Calculated properties

We ran PBEsol+SOC on MnCu3In4 in I4/mmm (remark: doubtful: the cell and its end members may not have kept one structure) and found that its energy of mixing from MnIn and CuIn in the P4/mmm structure is -33.55 meV/atom.